orthorhombic BiPtTe (Pmn2_1, #31) was studied in r2SCAN, where its atomic volume equals 26.4 Å³/atom.
rhombohedral NaGeCl3 (R3c, #161) (+0.75% equibiaxial strain in (0001)) was studied in GAM, where its atomic volume equals 30.6 Å³/atom.
Within LDA, tetragonal ordered Na0.5Li0.5GaSe2 (I-4, #82) is found to have an atomic volume of 24.0 Å³/atom.
Within r2SCAN, orthorhombic ZnCu2SiS2Se2 (Fmm2, #42) is found to have an atomic volume of 19.4 Å³/atom.